| formula | space group | theory | remark | result |
|---|---|---|---|---|
| Cu2In2STe2Se | P1, triclinic | r2SCAN meta-GGA | - | frequency of the highest optical mode at Γ in the computed cell 281.2 cm⁻¹; formation energy referenced to the C2 phases of Cu2In2SSe3 and Cu2In2STe3 3.306 meV per atom |
| cubic LaAlO3 | Pm-3m | DFT (PBEsol) | - | frequency of the highest optical mode at Γ in the computed cell 780.4 cm⁻¹ |
| Fr2Mn2Br5Cl | Amm2 | r2SCAN meta-GGA | not the ground state | frequency of the highest optical mode at Γ in the computed cell 242.2 cm⁻¹; maximum site-projected spin moment 4.545 μ_B; formation energy referenced to the P63/mmc phases of FrMnCl3 and FrMnBr3 1.684 meV per atom |
| Hg3Se2S | Cm | DFT (PBEsol) | - | frequency of the highest optical mode at Γ in the computed cell 255.8 cm⁻¹ |
| ZrPd2Al | Immm, orthorhombic | EAM (force field) | doubtful | frequency of the highest optical mode at Γ in the computed cell 230.9 cm⁻¹ |
| ZnLa2N2 | I4/mmm | PET-OMAD-S (machine-learned potential) | - | frequency of the highest optical mode at Γ in the computed cell 516.4 cm⁻¹ |
| In2GaAlP4 | Cm, monoclinic | SOGGA11 | - | frequency of the highest optical mode at Γ in the computed cell 419.3 cm⁻¹ |
| ScInZn2Rh2O8 | C2/m, monoclinic | HSE06 hybrid DFT | - | frequency of the highest optical mode at Γ in the computed cell 650.2 cm⁻¹; formation energy referenced to the Imma phases of ScZnRhO4 and InZnRhO4 3.845 meV per atom |
| potassium tantalate (KTaO3) | Amm2, orthorhombic | r2SCAN meta-GGA | - | frequency of the highest optical mode at Γ in the computed cell 929.3 cm⁻¹ |
| ZnPbTe2 | P-4m2, tetragonal | r2SCAN meta-GGA | - | frequency of the highest optical mode at Γ in the computed cell 153.7 cm⁻¹ |
| In2TeSe | Ima2 | r2SCAN meta-GGA | - | frequency of the highest optical mode at Γ in the computed cell 217.3 cm⁻¹ |
| B5N2SbPAs | Cm, monoclinic | GFN1-xTB (tight binding) | - | frequency of the highest optical mode at Γ in the computed cell 908.3 cm⁻¹ |